crystal; space group; theory; electronic DOS at the Fermi energy [per eV per atom]
monoclinic CuHf2; C2/m; r2SCAN; 0.81
orthorhombic CaGeLi; Pnma; r2SCAN; 0.58
orthorhombic B2RuW2; Immm; r2SCAN; 0.36
cubic FeGaNiRh; F-43m; r2SCAN; 0.98
monoclinic As4Fe2Hf3Pd2; Pm; r2SCAN; 0.16
orthorhombic As3Mn5Sr; Cmcm; r2SCAN; 0.49
orthorhombic Co6Ge6Y; Immm; r2SCAN; 0.20
ScZrFeSi2; C2/m; r2SCAN; 0.42
cubic CoRhSnZr; F-43m; r2SCAN; 0.16
orthorhombic GaP2Sc6; Immm; r2SCAN; 0.63
tetragonal AlGa9Mg2; P4/mmm; r2SCAN; 0.34
orthorhombic CuMg3Ni2; Cmmm; r2SCAN; 0.45